When gaseous ReO (name: rhenium monoxide) is calculated with r2SCAN-D4//ωB97X-D3(BJ) (remark: a ground state's spin is unsure; lacks the spin-orbit correction), the relative electronic energy of the sextet (quartet = 0) is -0.15 eV.